DFT results

amorphous In-Ga-Zn oxide (In:Ga:Zn = 1:3:2), H atom (of a hydroxyl; nearest O at 1.016 and 1.47 Å; its O has Zn at 1.98 Å (which has 4 O), Ga at 2.08 Å (5 O), In at 2.21 Å (5 O)) at interstitial H (charge -1; as a hydroxyl; nearest metals Zn at 2.2 Å, Ga at 2.5 Å, Ga at 2.7 Å, In at 2.8 Å and Ga at 3.0 Å)
functional: HSE06 on r²SCAN geometries
remark: such values missed their lab check, which had only other elements; a learned potential made the glass; it may ionize in a larger cell; metals trap two of the electrons, and in HSE06 such forms are almost never as stable as charge +1; includes a lasting rearrangement of the glass
electric quadrupole coupling constant C_Q of the ²H nucleus: 0.156 MHz
EFG asymmetry parameter η: 0.01

a-InGaZnO (In:Ga:Zn = 4:2:3), H atom (neighbours Ga at 1.68 Å (which has 4 O), In at 1.94 Å (5 O); nearest O at 2.56 and 2.64 Å) at an O vacancy holding one H (charge -1; as H on metal; the missing O was bonded to 2 In and 1 Ga; nearest metals Ga at 1.7 Å, In at 2.1 Å, Zn at 2.7 Å, In at 3.4 Å and Zn at 3.5 Å)
functional: r2SCAN
remark: such values missed their lab check, which had only other elements; a learned potential made the glass; it may ionize in a larger cell; metals trap two of the electrons, and in HSE06 such forms are almost never as stable as charge +1; includes a lasting rearrangement of the glass
electric quadrupole coupling constant C_Q of the ²H nucleus: 0.069 MHz
EFG asymmetry parameter η: 0.17

amorphous indium-gallium oxide (2:1 In:Ga), H atom (of a hydroxyl; nearest O at 1.025 and 1.54 Å; its O has In at 2.08 Å (which has 4 O), In at 2.14 Å (6 O)) at an O vacancy holding two H (charge +2; as one H on metal and a hydroxyl; the missing O was bonded to 3 In and 1 Ga; nearest metals In at 2.1 Å, Ga at 2.1 Å, In at 2.4 Å, In at 2.6 Å and In at 3.3 Å)
functional: HSE06 on r²SCAN geometries
remark: such values missed their lab check, which had only other elements; a learned potential made the glass
electric quadrupole coupling constant C_Q of the ²H nucleus: 0.142 MHz
EFG asymmetry parameter η: 0.16

amorphous indium-zinc oxide (1:2 In:Zn), H atom (neighbours Zn at 1.73 Å (which has 4 O), Zn at 1.75 Å (5 O), Zn at 1.77 Å (4 O); nearest O at 2.39 and 2.41 Å) at interstitial H (charge -1; as H on metal; nearest metals Zn at 1.7 Å, Zn at 1.7 Å, Zn at 1.8 Å, Zn at 2.8 Å and In at 3.2 Å)
functional: HSE06 on r²SCAN geometries
remark: such values missed their lab check, which had only other elements; a learned potential made the glass; it may ionize in a larger cell; usually not the lowest form at this charge
electric quadrupole coupling constant C_Q of the ²H nucleus: -0.033 MHz
EFG asymmetry parameter η: 0.67

am-InGaZnO4, H atom (neighbours Zn at 1.82 Å (which has 4 O), In at 1.84 Å (4 O); nearest O at 2.50 and 2.54 Å) at an O vacancy holding two H (charge 0; as two H on metals; the missing O was bonded to 2 In, 1 Ga and 1 Zn; nearest metals In at 2.1 Å, Zn at 2.2 Å, Ga at 2.3 Å, In at 2.6 Å and Zn at 3.0 Å)
functional: r2SCAN
remark: such values missed their lab check, which had only other elements; a learned potential made the glass; the sign means little, as η is near 1
electric quadrupole coupling constant C_Q of the ²H nucleus: 0.036 MHz
EFG asymmetry parameter η: 0.89

a-InGaZnO (In:Ga:Zn = 1:4:1), H atom (of a hydroxyl; nearest O at 0.984 and 1.87 Å; its O has Ga at 1.86 Å (which has 4 O), Zn at 1.99 Å (4 O)) at interstitial H (charge -1; as a hydroxyl; nearest metals Ga at 2.4 Å, Zn at 2.5 Å, Zn at 2.5 Å, Ga at 2.8 Å and In at 3.0 Å)
functional: r2SCAN
remark: such values missed their lab check, which had only other elements; a learned potential made the glass; it may ionize in a larger cell; metals trap two of the electrons, and in HSE06 such forms are almost never as stable as charge +1
electric quadrupole coupling constant C_Q of the ²H nucleus: 0.232 MHz
EFG asymmetry parameter η: 0.09

amorphous indium-zinc oxide (1:3 In:Zn), H atom (of a hydroxyl; nearest O at 0.989 and 2.51 Å; its O has Zn at 2.05 Å (which has 4 O), In at 2.21 Å (6 O), Zn at 2.25 Å (5 O)) at interstitial H (charge -1; as a hydroxyl; nearest metals Zn at 2.0 Å, Zn at 2.2 Å, Zn at 2.6 Å, In at 2.6 Å and Zn at 2.7 Å)
functional: HSE06 on r²SCAN geometries
remark: such values missed their lab check, which had only other elements; a learned potential made the glass; it may ionize in a larger cell; metals trap two of the electrons, and in HSE06 such forms are almost never as stable as charge +1
electric quadrupole coupling constant C_Q of the ²H nucleus: 0.232 MHz
EFG asymmetry parameter η: 0.07

amorphous indium-zinc oxide (1:1 In:Zn), H atom (neighbours In at 1.80 Å (which has 4 O), In at 2.03 Å (5 O); nearest O at 2.64 and 2.76 Å) at an O vacancy holding one H (charge -1; as H on metal; the missing O was bonded to 2 In and 1 Zn; nearest metals In at 1.9 Å, Zn at 2.1 Å, In at 2.2 Å, In at 3.2 Å and Zn at 3.6 Å)
functional: LAK on r²SCAN geometries
remark: such values missed their lab check, which had only other elements; a learned potential made the glass; the structure isn't a minimum in HSE06; it may ionize in a larger cell; metals trap two of the electrons, and in HSE06 such forms are almost never as stable as charge +1
electric quadrupole coupling constant C_Q of the ²H nucleus: 0.076 MHz
EFG asymmetry parameter η: 0.02